DFT results

compound & system & theory & remark & result \\
\hline
Ba-alloyed rock-salt SrO containing 4 Ba in place of Sr per 16 formula units & one quasi-random cell, stress-free, space group P1, pseudocubic axes a ≤ b ≤ c & PBEsol on r2SCAN+rVV10 geometries & not checked against measurements & mean Born effective charge of Ba along a 2.71 e; mean Born effective charge of Ba along b 2.72 e; mean Born effective charge of Ba along c 2.82 e; mean Born effective charge of Sr along a 2.47 e; mean Born effective charge of Sr along b 2.47 e; mean Born effective charge of Sr along c 2.45 e \\
BaTiO3-based perovskite alloy with 4 Ca on the Ba sublattice and 4 Zr on the Ti sublattice per 8 formula units & one quasi-random cell, stress-free, space group P1, pseudocubic axes a ≤ b ≤ c & PBEsol on r2SCAN+rVV10 geometries & not checked against measurements & mean Born effective charge of Ba along a 2.69 e; mean Born effective charge of Ba along b 2.71 e; mean Born effective charge of Ba along c 2.84 e; mean Born effective charge of Ca along a 2.56 e; mean Born effective charge of Ca along b 2.58 e; mean Born effective charge of Ca along c 2.51 e \\